Simulation summary

| Compound | Symmetry | System | Theory | Result |
|---|---|---|---|---|
| Sn2CuAu | #187 | substitutional Bi impurity at the Sn site (next to 6 Au), on 1 of 16 sublattice sites | PBE+D3(BJ) | DOS near E_F (about ±0.4 eV) 0.330 states/eV per atom |
| cesium hexachlorohafnate (111) surface | #225 | 11.9 Å thick film | PBEsol | electron affinity 2.64 eV |